| Crystal | Space group | Method | Result |
|---|---|---|---|
| Cu2Zn4Al | Cmmm | r²SCAN | colour CIELAB (L*) 89; colour CIELAB (a*) 0.00; colour CIELAB (b*) 0.00; colour CIELAB (C*) 0.00 |
| CsAgF2 | Cmcm | r²SCAN | mean Bader charge (Cs) 0.89 e; mean Bader charge (Ag) 0.72 e; mean Bader charge (F) -0.80 e |
| Cs2Si(OH)6 | R-3 | r2SCAN shifted to the HSE06 gap | refractive index at long wavelengths 1.57; electronic permittivity 2.46; refractive index at 589 nm 1.58; birefringence at long wavelengths 0.007; birefringence at 589 nm 0.008; Abbe number 68 |
| Au3Bi | P63/mmc | r²SCAN | mean Bader basin volume (Au) 20.6 Å³; mean Bader basin volume (Bi) 21.9 Å³ |